Calculated properties

Li2InNiF8 in Cmmm | PBEsol | highest spin moment of any atom 0.793 μB
trigonal AlMoNbC in P-3m1, no. 164 | r²SCAN | theoretical energy gap 0.00 eV
tetragonal InPd5Sc4 in P4/mmm, no. 123 | SevenNet-l3i5 (machine-learned potential) | B0 112 GPa
Mo2Ag2CoAl3 in P4mm | HSE06 (remark: doubtful: the run may have ended in a false, metastable or unconverged electronic or spin state) | shear modulus (VRH average) 59.18 GPa | Young's modulus E in the Hill approximation 153.5 GPa | c11 204.0 GPa | c12 159.8 GPa | c13 75.51 GPa | c33 154.2 GPa
trigonal Mo2VHfN4 in P3m1, no. 156 | RPA@r²SCAN | enthalpy of formation -0.77 eV per atom
Sr3Ga2Cu2O5Se2 in I4/mmm | HSE06 | theoretical minimum vertical band gap 1.096 eV
monoclinic NiAuO2 in C2/c, no. 15 | PBEsol+DMFT | theoretical energy gap 0.00 eV
orthorhombic InSb2Al2P5 in C222_1, no. 20 | r²SCAN | density of states within about 0.4 eV of the Fermi energy 0.359 states/eV per atom